DFT results

compound	symmetry	method	result
Mg2CdWO6	R3	DFT-r2SCAN	volume 11.3 Å³/atom
Cs2Se3	Cmc21	DFT-HSE06	calculated least direct gap 1.73 eV